Q: What does LDA give for the scandium indium aluminum nitride Sc$_{2}$InAlN$_{4}$ [Cmmm, #65]?
A: The volume is 10.6 Å³/atom.

Task: estimate the r2SCAN+SOC result for tetragonal LaPdZnPb2 [I-4m2, tetragonal].
Answer: near-Fermi-level density of states (DOS, window half-width ≈ 0.2 eV) 0.291 states/eV per atom